Crystal  Symmetry  Case  Method  Remark  Result
orthorhombic PdSi  Pnma, No. 62  anti-site disordering, long-range order parameter 0.75, where 1 is ordered and 0 random  DFT (PBEsol)  a cell changed shape, which a film might not allow  atomic RMSD from ideal lattice sites 0.39 Å; largest principal strain against the perfect crystal at equal volume (in any cell, uncertain by up to 2 points) 4.8 %
an isolated pair of neutral B and Cr atoms  -  lowest electronic state found, classical scattering by the repulsive part of the potential, Cr striking B at rest, by laboratory energy  scalar-relativistic r2SCAN  not checked against measurements  nuclear stopping cross section at 581 eV 294 eV Å²; nuclear stopping cross section at 1743 eV 498 eV Å²; nuclear stopping cross section at 5810 eV 705 eV Å²; nuclear stopping cross section at 17430 eV 839 eV Å²
amorphous oxide with a metal composition of In:Ga:Zn = 3:2:1  -  Ga atom (bonded to 4 O at 1.79 to 1.94 Å), defect-free, quenched sample 2  HSE06 on r2SCAN geometries  such values missed their lab check; a learned potential made the glass  ⁷¹Ga quadrupole coupling constant (C_Q) 24.6 MHz
beta-Si<sub>3</sub>N<sub>4</sub>  -  pair made of boron on the silicon site and an interstitial hydrogen atom, net spin 0 μB at charge 0 and 1 μB at charge -1, in a metastable form at charge 0  HSE06 hybrid DFT  a lower electronic state was found; one charge is never the lowest (negative U); from an extrapolated curve; such values missed their lab check  energy released on relaxing charge state -1 from the equilibrium geometry of charge state 0 to its own 2.27 eV
a single Ir adatom at a B step (with a triangular microfacet), with In in every second site of its edge, of Ir(111)  -  -  transition-state theory on RPBE with r2SCAN+rVV10's prefactor  the same calculation in r2SCAN+rVV10 missed its lab check on barriers; the adatom is metastable, as it's lower once it enters or rearranges the surface; the added element's arrangement is assumed  rate constant k(25 °C) per path for terrace hops 1.7e+06 s⁻¹; rate constant k(100 °C) per path for terrace hops 2.8e+07 s⁻¹; rate constant k(250 °C) per path for terrace hops 7e+08 s⁻¹; rate constant k(400 °C) per path for terrace hops 4.2e+09 s⁻¹
In3AlAs4  P-43m  Mg on Al's site, an ordered alloy, in the growth that favours it most, with chemical potentials relative to the elements of -1.26 eV for Mg and -1.15 eV for Al  r2SCAN+rVV10 with HSE06 band edges  not checked against measurements  formation energy at the VBM for charge state -1 0.95 eV; midgap formation energy 0.43 eV
tetragonal (P42/nmc) HfO2 with Al on 12.5% of the cation sites, Ge on 6.25% of the cation sites and compensating vacancies on 3.12% of the O sites  -  stress-free, one quasi-random Hf26Al4Ge2O62 cell  DFT (PBEsol)  the same calculation in r2SCAN+rVV10 missed its lab check; the polar phase is strongly distorted; the tetragonal cell is distorted, and is tetragonal only on average  energy difference from the polar Pca2_1 phase, E − E(Pca2_1) -70.8 meV per formula unit
Se_ad on the S-terminated surface of free-standing monolayer MoSSe (Janus 2H)  -  -  HSE06 hybrid DFT  not checked against measurements  E<sub>f</sub>(q = 0), referenced to bulk Se 1.22 eV
bare W(110)  -  trichloro(cyclopentadienyl)hafnium adsorbed on a full inhibitor layer of butanethiol (bound by BuSH → C4H9* + S* + ½ H2; 2.7 per nm²), less one molecule per cell,, 1.48 nm² cell  transition-state theory on optB88-vdW//r2SCAN+rVV10  not checked against measurements; with estimated vibrations  Arrhenius activation energy E<sub>a</sub>,des for desorption of the intact molecule, T = 250 °C 1.56 eV; common logarithm of k<sub>des</sub> in s⁻¹ for the molecularly adsorbed species leaving intact at 150 °C 0.1; common logarithm of k<sub>des</sub> in s⁻¹ for the molecularly adsorbed species leaving intact at 250 °C 3.7; common logarithm of k<sub>des</sub> in s⁻¹ for the molecularly adsorbed species leaving intact at 350 °C 6.1
reduced-density amorphous InGaZnO<sub>4</sub> (ρ = 4.75 g cm⁻³)  -  In atom (bonded to 5 O; to 4 O without the defect; 2.72 Å from the defect) at interstitial H (charge -1; as a hydroxyl; nearest metals Zn at 2.4 Å, In at 2.7 Å, Ga at 3.0 Å, Zn at 3.4 Å and Zn at 4.0 Å)  HSE06 on r2SCAN geometries  such values missed their lab check, which had only other elements; a learned potential made the glass; metals trap two of the electrons, and in HSE06 such forms are almost never as stable as charge +1; includes a lasting rearrangement of the glass  ¹¹⁵In NMR quadrupolar coupling parameter C_Q -170 MHz
Ga-Y co-doped wurtzite AlN with 8.33% Ga and 8.33% Y on the cation sites  -  stress-free, one quasi-random Al40Ga4Y4N48 cell  r2SCAN+rVV10  not checked against measurements  a 3.168 Å; unit-cell dimension along the c axis 5.052 Å
hexagonal MoC  P-6m2, No. 187  H<sub>i</sub> diffusion  RPBE on rescaled r2SCAN geometries  not checked against measurements; the barrier along one axis is at rougher settings; one hop wasn't confirmed by a DFT saddle, so a barrier may be higher  classical migration barrier in the [001] direction (no zero-point correction) 0.41 eV; ZPE-corrected migration barrier in the [001] direction (ZPE from r2SCAN) 0.30 eV